DFT results

SiO2 on Si0.75Ge0.25(001) with the in-plane lattice parameter of the Si0.75Ge0.25 fixed to that of Si, Si dangling bond (backed by two Si and one Ge, a centre of the Pb family) near the interface, 0.9 Å into the Si0.75Ge0.25 from interface 1, total charge +1, reaction: Si-H + H on an anion → bare Si + H2 by HSE06 + transition-state theory with a kT/h prefactor (remark: one path at one site in one model; an end point may not be fully relaxed; this method missed its lab check) => log10 of the ZPE-corrected reverse rate constant in s⁻¹ at 125 °C 10.9, log10 of the ZPE-corrected reverse rate constant in s⁻¹ at 400 °C 12.0
threefold-coordinated Si atom bonded to two Si and one O, close to the SiO2/Si(001) interface, 1.2 Å into the Si from interface 1, total charge 0, reaction: Si-H + H2O → Si-OH + H2 by HSE06 + transition-state theory with a kT/h prefactor (remark: one path at one site in one model; the products have a lower arrangement; not checked against measurements) => log10 of the ZPE-corrected reverse rate constant in s⁻¹ at 125 °C -0.9, log10 of the ZPE-corrected reverse rate constant in s⁻¹ at 400 °C 5.0
an O vacancy near the interface of amorphous HfO2 on amorphous InGa3Zn2O8, 0.2 Å into the amorphous HfO2 from interface 1, total charge +2, reaction: H in the O vacancy + H on a nearby anion → the vacancy + H2 by HISS + transition-state theory with a kT/h prefactor (remark: one path at one site in one model; an end point may not be fully relaxed; the products have a lower arrangement; not checked against measurements) => log10 of the ZPE-corrected reverse rate constant in s⁻¹ at 125 °C 7.0, log10 of the ZPE-corrected reverse rate constant in s⁻¹ at 400 °C 9.6
Si4O5N2/Si(001) interface, Si dangling bond (backed by three Si, a model of the Pb1 centre) near the interface, 1.0 Å into the Si from interface 2, total charge 0, reaction: Si-H → bare Si + H in a nearby bond by r2SCAN + transition-state theory with a kT/h prefactor (remark: one path at one site in one model; the products have a lower arrangement; the same calculation in HSE06 missed its lab check) => log10 of the ZPE-corrected reverse rate constant in s⁻¹ at 125 °C 9.5, log10 of the ZPE-corrected reverse rate constant in s⁻¹ at 400 °C 11.1
Si DB with Si_2O backbonding near the interface of HfO2/SiO2/Si(001), 0.5 Å into the Si from interface 4, the lower (001) face of Si against SiO2, total charge 0, reaction: Si-H + H′2 → Si-H′ + HH′ by HSE06 + transition-state theory with a kT/h prefactor (remark: one path at one site in one model; this method missed its lab check) => log10 of the ZPE-corrected reverse rate constant in s⁻¹ at 125 °C -15.6, log10 of the ZPE-corrected reverse rate constant in s⁻¹ at 400 °C -3.7
dangling bond of O3≡Ge• type near the Ge(001)/GeO2 interface, 3.7 Å into the amorphous GeO2 from interface 2, total charge 0, reaction: Ge-H + H′2 → Ge-H′ + HH′ by r2SCAN + transition-state theory with a kT/h prefactor (remark: one path at one site in one model; the products have a lower arrangement; not checked against measurements) => log10 of the ZPE-corrected reverse rate constant in s⁻¹ at 125 °C -22.9, log10 of the ZPE-corrected reverse rate constant in s⁻¹ at 400 °C -8.0
near-interface Si dangling bond with three Si back-bonds at Al2O3/Si(001), 0.9 Å into the Si from interface 1, the upper (001) face of Si against Al2O3, total charge 0, reaction: Si-H → bare Si + H in a nearby bond by r2SCAN + transition-state theory with a kT/h prefactor (remark: one path at one site in one model; the products have a lower arrangement; the same calculation in HSE06 missed its lab check) => log10 of the ZPE-corrected reverse rate constant in s⁻¹ at 125 °C 8.0, log10 of the ZPE-corrected reverse rate constant in s⁻¹ at 400 °C 10.2
Si2N2O/Si(001) interface, Si dangling bond (backed by three Si, a centre of the Pb family) near the interface, 0.8 Å into the Si from interface 1, total charge +1, reaction: Si-H → bare Si + H in a nearby bond by HISS + transition-state theory with a kT/h prefactor (remark: one path at one site in one model; the same calculation in HSE06 missed its lab check) => log10 of the ZPE-corrected reverse rate constant in s⁻¹ at 125 °C 1.2, log10 of the ZPE-corrected reverse rate constant in s⁻¹ at 400 °C 6.2